Calculated properties

| crystal | symmetry | system | method | remark | isotropic hyperfine interaction constant A<sub>iso</sub> for ⁸⁷Sr [MHz] | ⁸⁷Sr anisotropic hyperfine coupling b (A∥ = a + 2b) [MHz] |
|---|---|---|---|---|---|---|
| monoclinic zirconia | P2<sub>1</sub>/c | F<sub>O</sub>-Sr<sub>Zr</sub> associate, charge 0, spin 1/2, on the O site with 3 Zr at a mean 2.09 Å, about C1 symmetry, nucleus: Sr with 1 F at 2.30 Å and 6 O at 2.32 to 2.48 Å, part of the defect, 2.38 Å from the atom with the most spin | r2SCAN on HSE06 geometries | this charge is never the stable one; the isotropic part lacks core polarization | -22.3 | -5.54 |